First-principles data

Crystal	Case	Functional	Remark	Result
CO-precovered Ru(0001) (5.9 CO per nm²) with adsorbed O₂	A = 1.02 nm²	RPBE//rev-vdW-DF2	the same calculation in rev-vdW-DF2 missed its lab check on clean surfaces; an adsorbed state may be short-lived	chemisorption or physisorption energy (negative if bound) -1.30 eV
CH₃CH₂OH on iridium(111) with a Me-amd precoverage of 2.5 per nm²	1.61 nm² cell, Me-amd: N,N'-dimethylacetamidinate	optB88-vdW//rev-vdW-DF2	the same calculation in rev-vdW-DF2 missed its lab check on clean surfaces	chemisorption or physisorption energy (negative if bound) -0.95 eV
NH₂ on GaN(101̄0) with every top Ga capped by one OH and every top N capped by one H	associative (non-dissociative) adsorption at 1.01 nm⁻²	rev-vdW-DF2//r²SCAN+rVV10	not checked against measurements	E_slab+ads − E_slab − E_ads,free -0.42 eV
HNMe2 adsorbed on GaAs(100)-(2×2), ending in As-S pairs	associative (non-dissociative) adsorption at 0.78 nm⁻²	r²SCAN+rVV10	not checked against measurements	E_slab+ads − E_slab − E_ads,free -1.06 eV